Computed values

We ran HSE03 on Cu substituting for Si in FeSi (space group Pm-3m) (1 in 16) and found that its near-Fermi-level density of states (DOS, window half-width ≈ 0.4 eV) is 0.154 states/eV per atom.
When a neutral Ga-on-Sb antisite defect in tetragonal Ni₅Ga₂Sb (space group No. 139) (32 atoms per supercell) is calculated with hybrid DFT (HSE06), the near-Fermi-level density of states (DOS, window half-width ≈ 0.4 eV) is 0.347 states/eV per atom.
We ran DFT (r2SCAN) on a neutral Fe-on-Pd antisite defect in cubic NbFe₄Pd (space group No. 216) (24 atoms per supercell) and found that its near-Fermi-level density of states (DOS, window half-width ≈ 0.4 eV) is 0.744 states/eV per atom, its electron spin polarization in an energy window around E_F is -45.75 %, its net spin magnetic moment per cell is 38.21 Bohr magnetons and its highest spin magnetic moment among all atomic sites is 3.125 Bohr magnetons.
We ran PBEsol+SOC on AlB2-type zirconium boride and found that its near-Fermi-level density of states (DOS, window half-width ≈ 0.4 eV) is 0.102 states/eV per atom.
We ran r2SCAN+SOC on Ba at the Sr position in monoclinic SrCa₂Zn₂ (space group No. 12) (1 of 5 replaced) and found that its near-Fermi-level density of states (DOS, window half-width ≈ 0.4 eV) is 0.808 states/eV per atom.
We ran hybrid DFT (HSE06) on Ni at the Cu position in Heusler TiCu₂Al (1 of 16 replaced) and found that its near-Fermi-level density of states (DOS, window half-width ≈ 0.4 eV) is 0.304 states/eV per atom.
When a neutral vacancy on the Ag sublattice in tetragonal CaAgZnSi₂ (space group No. 119) (25 atoms per supercell) is calculated with DFT (r2SCAN), the near-Fermi-level density of states (DOS, window half-width ≈ 0.4 eV) is 0.222 states/eV per atom.
When Pd2Cu3Ga8 (space group Cmmm) is calculated with DFT (PBEsol), the near-Fermi-level density of states (DOS, window half-width ≈ 0.4 eV) is 0.318 states/eV per atom.